Calculated properties

AgK2Cl3 (I4/mmm); GGA-PBE; calculated E_gap 2.45 eV
(111) lithium oxide surface (Fm-3m), 7.9 Å slab; GGA-PBEsol; E_vac − E_CBM 0.93 eV
Nb2SrBaO6 (P4/mmm), neutral O vacancy defect (site 3 of 3), vs. pure elements, 30 atoms/cell; GGA-PBEsol; defect formation energy 6.34 eV
Sn3Se4S2 (P-1); PBE+D3(BJ); average nearest-neighbor distance around Se (CN = 3) 2.723 Å
(11-20) AlLaH6 surface (R-3m), 16.1 Å slab; r²SCAN; E_vac − E_CBM 2.96 eV
lanthanum oxide (C2/m), ε_biaxial = -2.4%, strain plane (10-10); HSE; calculated width of the largest electronic gap close to E_F 5.115 eV; calculated HOMO-LUMO gap 5.115 eV; vs measured: unstrained La2O3 (P-3m1): band gap = 5.7 eV
PtTe (R-3m); GGA-PBEsol; density of states N(E) averaged over approximately E_F ± 0.4 eV 0.453 states/eV per atom
GaIn5Se6, neutral Ga-on-Se antisite defect (site 5 of 6) in a sheet, vs. pure elements, 36 atoms/cell; DFT-LDA (remark: doubtful: it includes the strain energy of another functional's geometry); defect formation energy 2.88 eV